Compound, Symmetry, Case, Functional, Remark, Result
amorphous SiO2 with 4.1 OH per 100 Å² of surface, -, "MoO2Cl2 adsorbed on a full inhibitor layer of 2,2,6,6-tetramethyl-3,5-heptanedione (enol) (bound by Hthd + OH* → C11H19O2* + H2O; 1.4 per nm²), less one molecule per cell,, 1.45 nm² supercell", optB88-vdW//r²SCAN+rVV10, not checked against measurements; one patch of a glass that a learned potential made; the slab has a lower form, molecular adsorption energy (negative if bound) -0.96 eV
"TiO2 (anatase, 8 f.u.) with 2 of the Ti sites occupied by Al and 1 of the O sites vacant", -, "lowest arrangement found, (101) film at +2% biaxial strain, space group P-1, the ideal anatase cell's axes", DFT-LDA, the same calculation in r2SCAN+rVV10 missed its lab check; for one orientation of the dopants; r2SCAN+rVV10 missed a lab check of how strain shifts anatase's soft mode, soft-mode frequency along a 287 cm-1; soft-mode frequency along b 82 cm-1; soft-mode frequency along c 82 cm-1; soft-mode share of the ionic permittivity along a 0.11; soft-mode share of the ionic permittivity along b 0.20; soft-mode share of the ionic permittivity along c 0.12
(001)-oriented twin boundary within monoclinic HfO2, -, -, r2SCAN meta-GGA, "from thin grains and few k-points, so it can be tenths of an eV off; may depend on the cell's size", computed band gap 4.79 eV
SiO2 on (001)-oriented Si, -, "Si dangling bond (backed by three Si, a model of the Pb1 centre) near the interface, 0.6 Å into the Si from interface 2, total charge 0, reaction: Si-H + NH3 → Si-NH2 + H2", r2SCAN meta-GGA, "one path at one site in one model; an end point may not be fully relaxed; more than one step, with one saddle converged; the path dips below its start; only H's modes are counted; not checked against measurements", zero-point correction to the forward barrier (with hydrogen) -0.175 eV; zero-point correction to the forward barrier (with deuterium) -0.124 eV; zero-point correction to the reverse barrier (with hydrogen) -0.015 eV; zero-point correction to the reverse barrier (with deuterium) -0.011 eV; zero-point correction to the reaction energy (with hydrogen) -0.160 eV; zero-point correction to the reaction energy (with deuterium) -0.113 eV
polar orthorhombic (Pca21) ZrO2 with Ca on 3.12% of the cation sites and Ta on 6.25% of the cation sites, -, "zero pressure, single Zr29Ta2CaO64 SQS realization, lowest switching path found with all atoms free to move independently, 32 f.u.", HSE06 on r²SCAN+rVV10 geometries, not checked against measurements, switching barrier 33.0 meV per formula unit
"attack of aqueous HF2⁻, accompanied by NH4⁺, that breaks the Ge–Ge bond of the Ge cluster model Ge(GeH3)(OH)2-GeH3", -, "microsolvated by 3 additional H2O, c(preassociated etchant) = 1 mol/L, direct path without an adduct", ωB97M-V/SMD//B3LYP-D4, this method missed its lab check, "Gibbs energy of the reactant complex relative to the separated reactants (25 °C) 15.5 kJ/mol; Gibbs energy of the first transition state relative to the separated reactants (Ge-F forms and Ge-Ge breaks, 25 °C) 125.0 kJ/mol; Gibbs energy of the intermediate relative to the separated reactants (with the bond broken and a new group on the center, 25 °C) 117.4 kJ/mol; Gibbs energy of the second transition state relative to the separated reactants (H transfer, 25 °C) 119.2 kJ/mol; Gibbs energy of the product complex relative to the separated reactants (25 °C) 10.8 kJ/mol"
the coincidence interface of tetragonal MoSi2(110) with Ti(0001), -, "matched at 4:9 surface cells, rotated by 0.1°, Ti strained by 2.8% and 2.5%", r2SCAN meta-GGA, an idealized interface, shortest Mo-Ti distance across the interface 2.55 Å; shortest Si-Ti distance across the interface 2.43 Å
a-InGaZnO4 at a low density of 5.24 g/cm³, -, "Ga atom (neighbours O at 1.84, 1.85, 1.89 and 1.97 Å; nearest metal In at 3.06 Å; 1.76 Å from the defect) at an O vacancy (charge +1; the missing O was bonded to 2 Ga and 1 Zn; nearest metals Ga at 1.8 Å, Ga at 1.8 Å, Zn at 2.2 Å, Ga at 3.2 Å and In at 3.4 Å)", r2SCAN meta-GGA, a learned potential made the glass; this form is never the stable one in HSE06, net s spin on the atom (in its PAW sphere) 0.017 electrons; net p spin on the atom (in its PAW sphere) 0.025 electrons; net d spin on the atom (in its PAW sphere) 0.011 electrons
"H-transfer step from adsorbed CH2N to the Mo(110) surface, CH2N* → HCN* + H*", -, -, RPBE//rev-vdW-DF2, -, activation barrier from the adsorbed reactant 0.49 eV
ordered Si0.5Ge0.5, F-43m, "Ge recoil, E_PKA = 20.6 eV, one run, T = 0 K, 144 atoms, CN = 4 (Si), initial velocity along [1 0.08 0.09], 55° off the PKA→bonded neighbor vector, impact parameter b = 1.4 Å to Si 4.4 Å ahead", RPBE on r²SCAN geometries, not checked against measurements, energy stored in the relaxed damage 5.50 eV
wurtzite-type Al0.67Sc0.33N with boron substituted on 8.33% of the cation sites, -, "cell and ions relaxed to zero stress, one Al28Sc16B4N48 SQS cell, single ferroelectric domain", r2SCAN meta-GGA, not checked against measurements, elastic constant C11 302 GPa; elastic constant C12 149 GPa; elastic constant C13 122 GPa; elastic constant C33 197 GPa; elastic constant C44 98 GPa
clean Ru(0001), -, "(cyclopentadienyl)tris(dimethylamido)hafnium adsorbed on a full inhibitor layer of benzenethiol (bound by PhSH → C6H5* + S* + ½ H2; 1.9 per nm²), 1.57 nm² supercell", rev-vdW-DF2//r²SCAN+rVV10, not checked against measurements, molecular adsorption energy (negative if bound) -0.80 eV
gaseous IrF3, -, name: iridium trifluoride, ωB97M-V//ωB97X-D3(BJ), a ground state's spin is unsure, Ir 5d share of the extra electron's orbital in the relaxed anion 43 %; F 2p share of the extra electron's orbital in the relaxed anion 26 %; Ir 6s share of the extra electron's orbital in the relaxed anion 24 %; share of the extra electron's orbital in the relaxed anion that lies outside the free atoms' occupied shells 6 %; root-mean-square radius of the extra electron's orbital in the relaxed anion 1.6 Å
"amorphous WO3 with 4.1 OH per nm² (a model of tungsten's native oxide) versus methylated amorphous SiO2 (a model of SiOCH), with 2.8 Si-CH3 and 1.4 OH per nm²", -, "initial uptake of bis(ethylcyclopentadienyl)ruthenium after the inhibitor (dimethylamino)trimethylsilane (100 Pa; a full layer wherever it stays), precursor gas at 10 Pa", transition-state theory on r²SCAN+rVV10 (no better than guessing on published processes), "this method missed its lab check on sticking probabilities; first steps on ideal surfaces, not a film's selectivity; one patch of a glass that a learned potential made; the slab may have a lower form; this approach missed its lab check on selectivity; uptake on oxidised W is rough", log10 of the uptake rate on oxidised W over that on SiOCH (150 °C) -10.3; log10 of the uptake rate on oxidised W over that on SiOCH (250 °C) -9.3; log10 of the uptake rate on oxidised W over that on SiOCH (350 °C) -8.5
the gas-phase dissociation Ta(vinyl)F4 → TaF4 + C2H3, -, -, r²SCAN-D4//ωB97X-D3(BJ), not checked against measurements, bond dissociation energy at 0 K 3.27 eV
a shorted capacitor of polar (Pca21) HfO2 (001) between NiO2-ended LaNiO3(001) electrodes, -, "8 cation planes thick, cubic perovskite LaNiO3 strained to fit the film, abrupt single-domain model, polarization counted from cubic fluorite", LDA on r²SCAN+rVV10 geometries, "the same calculation in r2SCAN+rVV10 missed its lab check; the electrode is strained by up to 6.6%; an electrode reconstructed; a band edge is near the Fermi level in r2SCAN+rVV10, so carriers may spill into the film; includes any change in the interface's bonding", change in the electron barrier on polarization switching (pointing away from the electrode minus toward it) 0.20 eV